First-principles data

Q: What does r2SCAN-D4/SMD//B3LYP-D4 give for the aqueous-phase reaction Ge(GeH3)(SiH3)(OH)-GeH3 + H2O (Ge–Ge cleavage, SiGe cluster model) (adduct-free direct route in pure H₂O, 3 explicit waters in addition to the reactants) (remark: this method missed its lab check)?
A: The ΔG of the reactant complex vs. separated reactants (25 °C) is 12.6 kJ mol⁻¹, the Gibbs energy of the transition state relative to the separated reactants (Ge-O forms, Ge-Ge breaks and H transfer, 25 °C) is 140.4 kJ/mol and the ΔG of the product complex vs. separated reactants (25 °C) is 19.2 kJ mol⁻¹.

Task: estimate the LC-ωPBE-D3(BJ)/SMD//B3LYP-D4 result for aqueous Si-Ge scission with H3PO4 as the etching species (Si(GeH3)(OH)2-GeH3 cluster for SiGe) (3 additional explicit H₂O, etchant at 1 mol L⁻¹, associative reaction path) (remark: this method missed its lab check).
Answer: ΔG of the reactant complex vs. separated reactants (25 °C) 16.0 kJ mol⁻¹, G(TS1) − G(separated reactants) for Si–O formation at 25 °C 71.8 kJ mol⁻¹, relative Gibbs energy of intermediate 1 (adduct, 25 °C, separated reactants = 0) 66.1 kJ mol⁻¹, free energy of the second transition state (Si–Ge bond breaking) relative to the isolated reactants at 25 °C 94.4 kJ mol⁻¹, free energy of intermediate 2, with the bond cleaved and a new group on the centre, relative to the isolated reactants at 25 °C 74.8 kJ mol⁻¹ and ΔG of the product complex vs. separated reactants (25 °C) -76.6 kJ mol⁻¹